DFT results

formula  space group  system  theory  remark  result  measured
Sr2Pb2Bi2AsCl3  Cm  -  PET-MAD-S 1.6 (machine-learned potential)  -  E_f -1.24 eV/atom  -
FeAl2B6  C2/m  neutral B vacancy (site 2 of 3), 27-atom cell, from the pure elements  MACE-MPA-0 (machine-learned potential)  -  E_f 1.16 eV  -
α-dicobalt silicide  -  substitutional Cu on the Co site (CuCo) (site 1 of 2), on 1 of 16 sublattice sites  r2SCAN  -  N(E) within ~0.4 eV of EF 0.572 states/eV per atom; spin polarisation in the vicinity of the Fermi level -29.19 %; total magnetic moment per cell 11.14 μ_B; maximum atom-resolved spin moment 1.147 μ_B  -
Ta2CSe  P-6m2, No. 187  (11-20) surface, film thickness 7.9 Å  PBE  -  mean distance to the closest neighbouring atom 2.272 angstrom; slab thickness between the outermost nuclei 7.291 angstrom; shortest interatomic distance 2.038 angstrom  -
Cd3F2Br4  I4/mmm, No. 139  -  SevenNet-l3i5+D3(BJ) (machine-learned potential)  -  E_f -1.28 eV/atom  -
TiAl  P-6m2  -  PET-OMat-S (machine-learned potential)  -  E_f -0.26 eV/atom  TiAl (P4/mmm): formation enthalpy = -72.8 kJ/mol (298 K)
titanium orthosilicate (TiSiO4)  Cmmm, No. 65  -  MACE-MPA-0+D3(BJ) (machine-learned potential)  -  bulk modulus 263 GPa  -
VGeO4  Cmmm, No. 65  -  PBEsol  -  N(E) within ~0.2 eV of EF 0.482 states/eV per atom; spin polarisation in the vicinity of the Fermi level 91.82 %; maximum atom-resolved spin moment 0.761 μ_B  -
Nb4AsN3  C2, No. 5  -  PET-MAD-S 1.6 (machine-learned potential)  -  E_f -0.81 eV/atom  -
WMoSe3Te  P3m1, No. 156  substitutional Bi on the Mo site (BiMo), on 1 of 4 sublattice sites  PBE  -  theoretical widest DOS gap near the Fermi level EF 0.306 eV; theoretical E_LUMO − E_HOMO 0.000 eV  -
CsRbNi2Cl6  P-6m2, No. 187  neutral F in an interstitial position (F_{i}), 30-atom simulation cell, with respect to the elemental phases  r2SCAN+rVV10  doubtful: it includes the strain energy of another functional's geometry  E_f -0.42 eV  -
Au2CuSn3  P-3m1  -  PBEsol  -  a-axis length 4.265 angstrom; c-axis lattice parameter 16.03 angstrom  -